## amorphous SiCN:H with a hydrogen content of 39 at.% (simulation cell Si36N22C28H54), reaction Si-H + CH3OH → Si-OCH3 + H2 of one molecule with one Si-H bond, at one 1.49 Å bond picked as typical, with the attacked Si bonded to 1 H, 2 N and 1 C, and the leaving H to 1 Si
r2SCAN+rVV10 results
remark: the glass is a bond-switching model
calculated gap of the cell at Γ (before the molecule comes): 4.08 eV
calculated gap of the cell at Γ (with the molecule beside it, before it reacts): 4.11 eV
calculated gap of the cell at Γ (at the transition state): 3.98 eV
calculated gap of the cell at Γ (in the product): 4.07 eV

## H-free amorphous silicon oxycarbide with 9 at.% C (Si42C10O64 model), reaction Si-O + H2 → Si-H + H-O of one molecule with one Si-O bond, at one 1.67 Å bond picked for a low transition state, with the attacked Si bonded to 4 O, and the leaving O to 2 Si at an angle of 158° to the bond
PBE0-D3(BJ) on r2SCAN+rVV10 geometries results
remark: the glass is a bond-switching model
calculated gap of the cell at Γ (before the molecule comes): 6.71 eV
calculated gap of the cell at Γ (with the molecule beside it, before it reacts): 6.72 eV
calculated gap of the cell at Γ (at the transition state): 6.78 eV
calculated gap of the cell at Γ (in the product): 6.83 eV

## amorphous SiBCN with 8 at.% H (Si28B24N54C8H10 model), reaction B-N + NH3 → B-NH2 + H-N of one molecule with one B-N bond, at one 1.48 Å bond picked for a low transition state, with the attacked B bonded to 2 N and 1 C, and the leaving N to 2 B and 1 Si at angles of 102° and 112° to the bond
PBE0-D3(BJ) on r2SCAN+rVV10 geometries results
remark: the glass is a bond-switching model; this glass's gap and easiest reactions may be those of defects; the molecule falls apart with next to no barrier
calculated gap of the cell at Γ (in the product): 4.36 eV

## hydrogenated amorphous silicon-carbon alloy (a-SiC:H) with 42 at.% H (model composition Si40C44H60), reaction Si-H + NH3 → Si-NH2 + H2 of one molecule with one Si-H bond, at one 1.49 Å bond picked as typical, with the attacked Si bonded to 1 H, 2 C and 1 Si, and the leaving H to 1 Si
PBE0-D3(BJ) on r2SCAN+rVV10 geometries results
remark: the glass is a bond-switching model
calculated gap of the cell at Γ (before the molecule comes): 4.32 eV
calculated gap of the cell at Γ (with the molecule beside it, before it reacts): 4.33 eV
calculated gap of the cell at Γ (at the transition state): 4.33 eV
calculated gap of the cell at Γ (in the product): 4.34 eV